Computed values

## IrNiSi₄ [#123]
HSE06 results
enthalpy of formation: -0.51 eV atom⁻¹

## Mo₂RhPt [#47]
PET-OMAD-S (machine-learned potential) results
enthalpy of formation: -0.27 eV atom⁻¹

## Na₂LiAg₃C₆ [#155]
PET-OMat-S+D3(BJ) (machine-learned potential) results
enthalpy of formation: 0.47 eV atom⁻¹

## Nb₃SeS₅ [#146]
rVV10 results
enthalpy of formation: -1.08 eV atom⁻¹

## ordered In₀.₂₅Ga₀.₇₅As₀.₅Sb₀.₂₅P₀.₂₅ [#6]
PET-MAD-S 1.6 (machine-learned potential) results
enthalpy of formation: -0.33 eV atom⁻¹

## Sc₂TiB₆ [#191]
OFR2 results
enthalpy of formation: -0.93 eV atom⁻¹

## HfZr4TiSn2 [C2/m]
PBEsol results
enthalpy of formation: -0.37 eV atom⁻¹

## Hf₂N₂Se [#194]
HSE06 results
enthalpy of formation: -1.79 eV atom⁻¹

## AgCNSe [#58]
PBEsol results
enthalpy of formation: 0.36 eV atom⁻¹

## NaBe₄As₃ [#123]
GAM results
enthalpy of formation: 0.30 eV atom⁻¹

## ordered Cd₀.₂₅Hg₀.₂₅Zn₀.₅Se [#82]
MACE-MPA-0+D3(BJ) (machine-learned potential) results
enthalpy of formation: -0.53 eV atom⁻¹

## Ti8Mo2NiPd [I4/mmm]
OFR2 results
remark: doubtful: it includes the strain energy of another functional's geometry
enthalpy of formation: -0.18 eV atom⁻¹

## PdSb2 [Fm-3m]
HSE06 results
enthalpy of formation: -0.34 eV atom⁻¹

## TaTiVN₃ [#174]
r²SCAN results
enthalpy of formation: -1.34 eV atom⁻¹

## Au₂ZnSnTe₄ [#82]
HSE06 results
enthalpy of formation: -0.26 eV atom⁻¹

## chromium ditelluride [#205]
PBEsol results
enthalpy of formation: -0.11 eV atom⁻¹